Compound & Space group & Theory & Heat of formation [eV per atom] & experiment \\
\hline
monoclinic BaAlBO₄ & Cm & HSE & -3.0 & - \\
tetragonal ZnAlBS₄ & I4̄ & r2SCAN+rVV10 & -0.9 & - \\
Mg2GaSbO6 & R3 & HSE & -2.1 & - \\
Föppl-structure dilithium peroxide & - & r2SCANh & -1.5 & formation enthalpy = -1.65 eV/atom (298 K) \\
GdTiO3 & Pnma & r²SCAN & -3.5 & - \\
LiBeAs & P4/nmm & r2SCANh & -0.6 & - \\
In3AsSe2S & Pmn21 & r2SCAN+rVV10 & -0.6 & - \\
orthorhombic Li₂Cu₇Zn₃ & Fmmm & r²SCAN & -0.1 & - \\
tetragonal Co₇Al₃ & P4/mmm & r²SCAN & -0.3 & - \\
tetragonal ordered MgSn₀.₅Ge₀.₅P₂ & I4̄ & r2SCAN+rVV10 & -0.4 & - \\
tetragonal SrFeO₄ (strontium ferrate(VI)) & I4₁/a & r²SCAN & -1.8 & - \\
cubic ordered Hg₀.₇₅Cd₀.₂₅Te & P4̄3m & r2SCAN+rVV10 & -0.2 & - \\
tetragonal Pd₁₄GaSn & P4/mmm & r²SCAN & -0.2 & - \\
cubic LiCa₃Te₄ & Pm3̄m & r2SCAN+rVV10 & -1.5 & - \\
tetragonal LaCuSbO & P4/nmm & r²SCAN & -1.8 & - \\
monoclinic Cu₂MnTe₃ & P2₁/m & r²SCAN & -0.2 & - \\
tetragonal AgCuZnSnSe₄ & I4̄ & r²SCAN & -0.4 & - \\
hexagonal Sc₂Cu₅Al₅ & P6̄m2 & r²SCAN & -0.3 & - \\
orthorhombic CaPtIn & Pnma & r²SCAN & -0.9 & - \\
trigonal Cd₃Ta₆O₁₁ & P3̄m1 & r2SCAN+rVV10 & -2.2 & - \\
trigonal Li₂Cd₅O₅ & P3m1 & r²SCAN & -1.3 & - \\
monoclinic Sr₂TmTaO₆ & P2₁/c & HSE & -3.3 & - \\
orthorhombic FeNi₅ & Cmmm & r²SCAN & -0.1 & - \\
monoclinic SrFeSbO₅ & C2/c & HSE & -2.0 & - \\
tetragonal BaTiN₂ & P4/nmm & r²SCAN & -1.5 & - \\
monoclinic K₄ThO₄ & C2/m & r²SCAN & -2.2 & - \\
orthorhombic BaYCuSe₃ & Cmcm & HSE & -1.8 & - \\
Ti5Mo3 & R-3m & r²SCAN & -0.1 & - \\
Mg3Te2Se & Cc & r2SCAN+rVV10 & -1.2 & - \\
rhombohedral CuCrF₆ & R3̄ & r2SCAN+U & -2.4 & - \\
monoclinic CaIn₂F₈ & C2/m & optB86b-vdW & -3.0 & - \\
stannite-type Cu₂CdSiTe₄ & - & r2SCANh & -0.3 & - \\